Computed values

* GaTi4Ge3Te4 (P-42m, #111): DFT-r2SCAN modulus of elasticity in shear 44 GPa, Young's modulus 110 GPa